Computed values

According to GGA-PBEsol, ordered Si0.5Ge0.25Sn0.25 (space group Pmm2) ((001) biaxial strain, ε = +4.5%) has an elastic strain energy of 32.70 meV atom⁻¹ and a mean in-plane stress σ∥ (positive = tensile) of 4.626 GPa.